Compound, Symmetry, System, Method, Remark, Result
(0001) surface of β-Si3N4 covered by 6.0 NH2 and 6.0 NH per nm², -, "reaction Hf-N-H* + WF6 → Hf-N-WF5* + HF (next cycle's ligand exchange; following N-H* + HfCl4 → N-HfCl3* + HCl and then N-HfCl3* + NH3 → N-HfCl2(NH2)* + HCl and then N-HfCl2(NH2)* + NH3 → N-HfCl(NH2)2* + HCl and then N-HfCl(NH2)2* + NH3 → N-Hf(NH2)3* + HCl; the grafted Hf is bonded to one N and two NH2 of the surface), A = 1.50 nm² per surface cell", RPBE//r2SCAN+rVV10, r2SCAN+rVV10 missed its lab check on barriers; other bonds change too, activation energy from an intermediate 0.66 eV; E_TS − E(separated reactants) -0.07 eV; ΔE‡_rev (referenced to an intermediate) 1.01 eV
ZnInGaO4, R3m, Rh on Zn's site, r2SCAN with HSE06 band edges, less sure for a partly filled d or f shell; an unsure finite-size correction; the host's gap may be too narrow, charge-state transition level (2+/3+) referenced to the VBM 0.83 eV; charge-state transition level (2+/3+) under the CBM 2.19 eV
"shorted FeCAP made of (001)-oriented Pca21 Hf0.5Zr0.5O2 and (111)-oriented, titanium-terminated TiN electrodes", -, "8 cation planes thick, ordered alloy, rock-salt TiN strained to fit the film, abrupt single-domain model, polarization counted from cubic fluorite, polarized from bottom to top, with one O vacancy between cation planes 3 and 4 from the bottom, on a site that is fourfold in the bulk, one per 79 Å², neutral cell, planes counted from the interface that the polarization points away from", r2SCAN+rVV10, not checked against measurements; the film became distorted at an interface, defect-induced band shift in cation layer 1 with respect to the Fermi level 0.00 eV; defect-induced band shift in cation layer 2 with respect to the Fermi level -0.01 eV; defect-induced band shift in cation layer 3 with respect to the Fermi level 0.08 eV; defect-induced band shift in cation layer 4 with respect to the Fermi level 0.08 eV; defect-induced band shift in cation layer 5 with respect to the Fermi level -0.01 eV; defect-induced band shift in cation layer 6 with respect to the Fermi level 0.00 eV
(101) surface of α-cristobalite SiO2 with a single-silanol density of 4.9 nm⁻², -, "C atom (in C7H12HfNS; bonded to 3 H and N; one of 2 alike) of the adsorbed product of the step O-Hf(C5H5)(NMe2)2* + H2S → O-Hf(C5H5)(NMe2)(SH)* + HNMe2 (earlier: HfCp(NMe2)3 binds at O-H and loses NMe2 as HNMe2), adsorbed at a surface density of 0.61 × 10¹⁴ per cm²", r2SCAN ΔSCF on r2SCAN+rVV10 geometries, "its lab check passed, but had no case like this; the product may have lower forms", binding energy E_b of the carbon 1s level with respect to the vacuum level of the surface without adsorbates (calibrated to one measured line) 291.04 eV
"amorphous multicomponent oxide with In, Ga and Zn cations in a mole ratio of 4:2:3", -, "O atom (bonded to 3 In and 1 Zn; 2.89 Å from the defect) at interstitial H (charge -1; as H on metal; nearest metals Zn at 1.7 Å, Zn at 1.8 Å, In at 2.4 Å, In at 3.2 Å and Ga at 3.2 Å)", r2SCAN, "not checked against measurements; a learned potential made the glass; usually not the lowest form at this charge; includes a lasting rearrangement of the glass; without the cell's charged background, about 0.2 eV higher per unit of positive charge; with the core hole its sign may differ", initial-state O 1s core-level binding energy shift relative to the O average in the defect-free film -0.02 eV; initial-state O 1s core-level shift (CLS) from the same atom's binding energy in the pristine structure -0.04 eV
ALD surface step H2* + Cl* → HCl* + H* on Ru(0001) with 6.9 nm⁻² of preadsorbed Cl, -, in-plane cell area 1.02 nm², optB88-vdW//rev-vdW-DF2, the same calculation in rev-vdW-DF2 missed its lab check on clean surfaces' barriers; it binds differently on the clean surface; the clean surface's value is doubtful, difference in gas-referenced transition-state energy between the covered and clean surfaces (covered − clean) 1.13 eV
"Si-doped monoclinic ZrO2 (P21/c, 12.5% of cation sites) with the dopants successively filling adjacent cation planes perpendicular to the a axis of the polar phase", -, "Zr28Si4O64 supercell, zero stress", r2SCAN+rVV10, not checked against measurements, shortest pseudocubic lattice parameter 5.095 Å; intermediate pseudocubic lattice constant 5.147 Å; maximum pseudocubic lattice parameter 5.314 Å
an isolated pair of neutral Na and Sr atoms, -, "lowest electronic state found, spin-unrestricted", scalar-relativistic Hartree-Fock, unlike r2SCAN's, N_α − N_β at R = 0.6 Å 3; N_α − N_β at R = 0.9 Å 3
B2 ScAu, -, r2SCAN-relaxed structure, PBEsol, the lattice has imaginary phonons at 295 K in one or more functionals, Fermi velocity averaged over the Fermi surface 6.05 ×10⁵ m/s
cubic Au, "Fm-3m, No. 225", tungsten replacing gold at the intrinsic stacking fault on the (111) plane, PBEsol on r2SCAN geometries, not checked against measurements; this method finds another magnetic state, segregation energy at the site closest to the fault plane (negative = bound) 0.105 eV; segregation energy at the lowest-energy site near the fault (negative = bound) 0.002 eV
Cd grain-boundary diffusion in fcc Cu along the Σ5 (210)[001] symmetric tilt boundary, -, -, PBEsol, the same calculation in r2SCAN missed its lab check, activation energy for diffusion along [001] (including any defect formation energy) 1.38 eV; activation energy for diffusion along [1-20] (including any defect formation energy) 1.38 eV
the reaction Ti(NH3)Br2* → Ti(NH3)Br* + Br* on N/Ti-terminated TiN(100), -, -, optB88-vdW//rev-vdW-DF2, this method puts whole depositions too far uphill, ΔE_rxn (species adsorbed separately) 1.01 eV
individual Ti atom on the (110) surface of W, -, -, r2SCAN+rVV10, -, "minimum adatom–W distance in the ground-state adsorption geometry 2.57 Å; height h at the preferred adsorption site, above the top atom of the clean surface 1.99 Å; Bader charge at the most stable site 0.84 e; unsigned Hirshfeld spin moment of the adatom in its ground-state adsorption site 1.22 μB"
wurtzite GaN, P63mc, "O on N's site next to Zn on Ga's site, charge 0, atom: O with 3 Ga at 1.96 to 1.98 Å and 1 Zn at 2.19 Å, part of the defect", PBEsol ΔSCF on r2SCAN geometries, such values missed their lab check, O 1s XPS chemical shift vs. O on the N site (q = +1) -0.71 eV
gas-phase ion-pair formation e⁻ + GaMeCl → GaMe⁺ + Cl⁻ + e⁻, -, -, PBE0-D3(BJ)//ωB97X-D3(BJ), not checked against measurements, minimum energy thermochemically required for the reaction at 0 K 7.22 eV
3C-SiC, F-43m, "vacancy of C next to a vacancy of Si, 3C polytype, charge 0, spin 1, about C3v symmetry, nucleus: Si with 4 C at 1.83 to 1.91 Å, 1.83 Å from the atom with the most spin, mean of 3 alike", DD-PBE0 on HSE06 geometries, the isotropic part lacks core polarization, isotropic part of the ²⁹Si hyperfine tensor 11.3 MHz; ²⁹Si dipolar hyperfine coupling T (A∥ = a_iso + 2T) 0.11 MHz